Calculated properties

tetragonal yttrium niobate [P$\bar{4}$m2] was studied in optB88-vdW (remark: doubtful), where its electron effective mass equals 0.62 m₀.